Within WC, intermetallic Nb5Sn in P2/m, #10 is found to have a density of states within about 0.4 eV of the Fermi level of 0.869 states/eV per atom.
intermetallic RuIrCu in P4/nmm, #129 was studied in HISS+SOC, where its calculated band gap equals 0.0 eV.
chalcopyrite CuBSe2 in I-42d was studied in r2SCAN meta-GGA, where its bulk modulus equals 98 GPa.
Within PET-OMat-S (machine-learned potential), ordered MgNi2As1.5P0.5 in Amm2, #38 is found to have a highest zone-centre vibration of the computed cell of 385.2 cm⁻¹.